DFT results

With transition-state theory on ωB97M-V//PBE0-D3(BJ), we obtain for the gas-phase reaction MoCl4(PMe3)2 + NH3 → MoCl3(NH2)(PMe3)2 + HCl (remark: not checked against measurements; a lower saddle may have been missed; the barrier from the reactants' complex may be much higher) a common logarithm of the pseudo-unimolecular rate constant in s⁻¹ at 200 °C with the co-reactant at 100 Pa of -5.2, a common logarithm of the pseudo-unimolecular rate constant in s⁻¹ at 300 °C with the co-reactant at 100 Pa of -4.1 and a common logarithm of the pseudo-unimolecular rate constant in s⁻¹ at 400 °C with the co-reactant at 100 Pa of -3.2.